DFT results

At the r²SCAN level, BaRh2B2 (space group I4/mmm) shows a real relative permittivity (n² − k²) at 633 nm of 5.1 and an imaginary part of the relative permittivity at 633 nm of 10.

According to r²SCAN, BaIr2Zn (space group R3m) has a real relative permittivity (n² − k²) at 633 nm of 3.7 and an imaginary part of the relative permittivity at 633 nm of 11.

At the r²SCAN level, Pd4Zn5Al (space group C2/m) shows a real relative permittivity (n² − k²) at 633 nm of -12 and an imaginary part of the relative permittivity at 633 nm of 3.8.

At the r²SCAN level, Ba3Zn2In2Ge4 (space group P-3m1) shows a real relative permittivity (n² − k²) at 633 nm of 6.1 and an imaginary part of the relative permittivity at 633 nm of 16.

According to r²SCAN, Ru4AlSi3 (space group I4/mmm) has a real relative permittivity (n² − k²) at 633 nm of 8.8 and an imaginary part of the relative permittivity at 633 nm of 7.0.

According to r²SCAN, TiNbNi (space group Fmmm) has a real relative permittivity (n² − k²) at 633 nm of -9.4 and an imaginary part of the relative permittivity at 633 nm of 30.

At the r²SCAN level, Hf3Ag (space group Pm-3n) shows a real relative permittivity (n² − k²) at 633 nm of -13 and an imaginary part of the relative permittivity at 633 nm of 27.

At the r²SCAN level, SmScSi (space group I4/mmm) shows a real relative permittivity (n² − k²) at 633 nm of 2.7 and an imaginary part of the relative permittivity at 633 nm of 20.

According to r²SCAN, Ca5Au4 (space group P2_1/c) has a real relative permittivity (n² − k²) at 633 nm of -12 and an imaginary part of the relative permittivity at 633 nm of 10.

According to r²SCAN, Pd4AuSn (space group C2/m) has a real relative permittivity (n² − k²) at 633 nm of -7.8 and an imaginary part of the relative permittivity at 633 nm of 16.

According to r²SCAN, Sr2Pt6SnSi (space group C2/m) has a real relative permittivity (n² − k²) at 633 nm of -0.97 and an imaginary part of the relative permittivity at 633 nm of 19.

According to r²SCAN, NdPt (space group Cmcm) has a real relative permittivity (n² − k²) at 633 nm of 7.6 and an imaginary part of the relative permittivity at 633 nm of 13.